First-principles data

r2SCAN+rVV10 run on ordered Mg₀.₇₅Zn₀.₂₅Te [I4̄2m], temperature: 300 finished: lattice thermal conductivity along c at 300 K by the Boltzmann equation in r2SCAN = 10.94 W/(m K)
r2SCAN run on Ge3 Mg2 O8 [P6₃mc], temperature: 300 finished: lattice thermal conductivity along c at 300 K by the Boltzmann equation in r2SCAN = 9.40 W/(m K)
r2SCAN run on Ga4 Ge1 Sb2 Se1 [I4̄], temperature: 300 finished: lattice thermal conductivity along c at 300 K by the Boltzmann equation in r2SCAN = 9.20 W/(m K)
r2SCAN run on Ag1 In1 S4 Sn1 [P4₁22], temperature: 300, grain: 20 finished: lattice thermal conductivity along c at 300 K by the Boltzmann equation in r2SCAN = 2.24 W/(m K)
r2SCAN run on Ag1 Al1 Mg2 Te4 [I4̄], temperature: 300 finished: lattice thermal conductivity along c at 300 K by the Boltzmann equation in r2SCAN = 2.69 W/(m K)
r2SCAN run on Hg1 Mg2 S3 [Cmc2₁], temperature: 300 finished: lattice thermal conductivity along c at 300 K by the Boltzmann equation in r2SCAN = 3.11 W/(m K)
r2SCAN run on ordered Hg₀.₂Cd₀.₈Te [I4̄], temperature: 300 finished: lattice thermal conductivity along c at 300 K by the Boltzmann equation in r2SCAN = 1.40 W/(m K)
r2SCAN+rVV10 run on Be2 Mg1 Te3 [Cc], temperature: 300, grain: 1 finished: lattice thermal conductivity along c at 300 K by the Boltzmann equation in r2SCAN = 15.77 W/(m K)
r2SCAN+rVV10 run on MgZn4Se5 [I-4], temperature: 300 finished: lattice thermal conductivity along c at 300 K by the Boltzmann equation in r2SCAN = 12.85 W/(m K)
r2SCAN+rVV10 run on As1 Mg1 P1 Si1 [Cc], temperature: 300 finished: lattice thermal conductivity along c at 300 K by the Boltzmann equation in r2SCAN = 17.64 W/(m K)
r2SCAN run on Al1 Cd1 Sb1 Te1 [Pmn2₁], temperature: 300 finished: lattice thermal conductivity along c at 300 K by the Boltzmann equation in r2SCAN = 5.15 W/(m K)
r2SCAN run on CuMg2GaS4 [Pmn21], temperature: 300 finished: lattice thermal conductivity along c at 300 K by the Boltzmann equation in r2SCAN = 5.85 W/(m K), rise in the lattice thermal conductivity in r2SCAN at 300 K with one isotope of each element = 0.84 %
r2SCAN run on Bi2 O6 W1 [Aea2], temperature: 300 finished: lattice thermal conductivity along c at 300 K by the Boltzmann equation in r2SCAN = 2.39 W/(m K)
r2SCAN run on Hf3 O8 Sn1 [P1], temperature: 300 finished: lattice thermal conductivity along c at 300 K by the Boltzmann equation in r2SCAN = 5.89 W/(m K)
r2SCAN run on Ba2 O6 Sr1 Te1 [C2/m], temperature: 300 finished: lattice thermal conductivity along c at 300 K by the Boltzmann equation in r2SCAN = 1.00 W/(m K)
r2SCAN+rVV10 run on ZnBe2Te3 [Imm2], temperature: 300 finished: lattice thermal conductivity along c at 300 K by the Boltzmann equation in r2SCAN = 20.27 W/(m K)
r2SCAN run on Cd2 Ge1 P4 Si1 [I4̄], temperature: 300 finished: lattice thermal conductivity along c at 300 K by the Boltzmann equation in r2SCAN = 12.20 W/(m K)
r2SCAN+rVV10 run on CdZn4Se5 [I-4], temperature: 300 finished: lattice thermal conductivity along c at 300 K by the Boltzmann equation in r2SCAN = 7.60 W/(m K)
r2SCAN run on Al1 Cu2 In1 S2 Se2 [P1] finished: lattice thermal conductivity along c at 300 K by the Boltzmann equation in r2SCAN = 5.19 W/(m K)
r2SCAN run on O2 Te1 Y2 [C2/c], temperature: 300 finished: lattice thermal conductivity along c at 300 K by the Boltzmann equation in r2SCAN = 6.24 W/(m K), rise in the lattice thermal conductivity in r2SCAN at 300 K with one isotope of each element = 0.85 %
r2SCAN run on As4 Cd1 Ga4 S1 [R3m], temperature: 300 finished: lattice thermal conductivity along c at 300 K by the Boltzmann equation in r2SCAN = 9.42 W/(m K)
r2SCAN run on ordered Mg₀.₂₅Cd₀.₇₅S [Pmn2₁], temperature: 300 finished: lattice thermal conductivity along c at 300 K by the Boltzmann equation in r2SCAN = 7.35 W/(m K)
r2SCAN run on ordered Mg₀.₇₅Zn₀.₂₅S [Pmn2₁], temperature: 300 finished: lattice thermal conductivity along c at 300 K by the Boltzmann equation in r2SCAN = 14.75 W/(m K)
r2SCAN+rVV10 run on Ga4 Sb2 Se1 Sn1 [I4̄], temperature: 300 finished: lattice thermal conductivity along c at 300 K by the Boltzmann equation in r2SCAN = 8.43 W/(m K)